Computed values

[HSE06] InAg4Au(11-20) slab (space group P3m1), 5.9 Å film: computed Eg = 0.00 eV